DFT results

the transition state for diffusion of N into the Al/Sc-terminated Al3Sc(111) surface, 1.1 N atoms/nm², between its most stable site on the surface and that up to 2.15 Å deep
functional: rev-vdW-DF2
maximum host-atom displacement: 0.22 angstrom
lattice distortion energy of the host: 0.31 eV

the transition state for diffusion of B into the Ru/Si-terminated CsCl-type RuSi(110) surface, 1.4 B atoms/nm², between its most stable site on the surface and that up to 2.15 Å deep
functional: rev-vdW-DF2
maximum host-atom displacement: 1.20 angstrom
lattice distortion energy of the host: 1.61 eV

subsurface interstitial H under the Si-terminated tetragonal WSi2(112) surface, 1.2 H atoms/nm², most stable site up to 2.15 Å deep
functional: rev-vdW-DF2
maximum host-atom displacement: 0.53 angstrom
lattice distortion energy of the host: 0.47 eV

the transition state for diffusion of N into the W(110) surface, 1.8 N atoms/nm², between its most stable site up to 2.15 Å deep and that 2.15 to 4.3 Å deep
functional: rev-vdW-DF2
maximum host-atom displacement: 0.24 angstrom
lattice distortion energy of the host: 1.47 eV

interstitial oxygen just below the silicon-terminated (111) surface of C54-phase TiSi2, axes a < b < c, 1.5 O atoms/nm², most stable site 2.15 to 4.3 Å deep
functional: rev-vdW-DF2
remark: the clean surface is partly reconstructed
maximum host-atom displacement: 0.40 angstrom
lattice distortion energy of the host: 0.97 eV

interstitial F in the Mo(110) subsurface, 3 F* per cell, areal density 5.3 nm⁻², weakest-binding one moved to its minimum-energy site 2.15–4.3 Å under the surface, other F* staying adsorbed
functional: rev-vdW-DF2
largest F-induced displacement of a host atom (all F atoms in the cell combined): 0.49 angstrom
lattice distortion energy of the host per cell, induced by all F atoms together: 2.45 eV

adatom of fluorine on the (0001)-oriented ruthenium surface, 1.7 F/nm², most stable site
functional: rev-vdW-DF2
maximum host-atom displacement: 0.03 angstrom
lattice distortion energy of the host: 0.02 eV

interstitial F in the Ir(111) subsurface, 1.7 F/nm², most stable site at a depth of 2.15–4.3 Å
functional: rev-vdW-DF2
maximum host-atom displacement: 0.68 angstrom
lattice distortion energy of the host: 3.25 eV

interstitial Cl in the subsurface of Al/Rh-terminated RhAl(110), 1.3 Cl/nm², most stable site at a depth of 2.15–4.3 Å
functional: rev-vdW-DF2
maximum host-atom displacement: 0.81 angstrom
lattice distortion energy of the host: 4.55 eV

the transition state for diffusion of B into the Pt(111) surface, 2.1 B atoms/nm², between its most stable site on the surface and that up to 2.15 Å deep
functional: rev-vdW-DF2
maximum host-atom displacement: 0.89 angstrom
lattice distortion energy of the host: 1.42 eV

interstitial B in the subsurface of Co/Si-terminated CoSi(100), B coverage of 1.3 atoms/nm², most favorable site at most 2.15 Å beneath the surface
functional: rev-vdW-DF2
remark: a host atom moved far off its site; metastable, as a structure with a displaced host atom lies lower
maximum host-atom displacement: 1.32 angstrom
lattice distortion energy of the host: 2.32 eV

surface-bound C atom on the Si-terminated Mo3Si(110) slab, 1.5 C/nm², most stable site
functional: rev-vdW-DF2
maximum host-atom displacement: 0.09 angstrom
lattice distortion energy of the host: 0.12 eV